Simulation summary

Li3AgCl4 [I-42m]; PBEsol; lowest Γ-point phonon frequency excluding acoustic modes (imaginary reported as negative) 52.83 cm^-1
Ni2In-type AlZr<sub>2</sub>; LAK; computed band-gap energy 0.00 eV; vs experiment: AlZr2 (phase not stated): band gap = 0 eV (metallic, no gap)
MgCdZnSe3 [P1]; r²SCAN; average volume per atom 25.8 A^3/atom
InAl7N5As2P [Pm]; PBEsol; computed band-gap energy 0.00 eV
magnesium scandium aluminum oxide Mg<sub>2</sub>ScAl<sub>3</sub>O<sub>8</sub> [#8]; optPBE-vdW; formation energy from the elements -3.20 eV/atom
TiCoCuAl [Pmmm]; OFR2; average volume per atom 12.7 A^3/atom
GeIn<sub>4</sub>S<sub>3</sub> [#139], +1% axial strain in the [100] direction; PET-OMat-S (machine-learned potential); E(ε) − E(0) 0.587 meV per atom; uniaxial tensile stress (negative in compression) 0.812 GPa
Cd<sub>3</sub>PbSe<sub>2</sub>Te<sub>2</sub> [#8]; r²SCAN; formation energy from the elements -0.57 eV/atom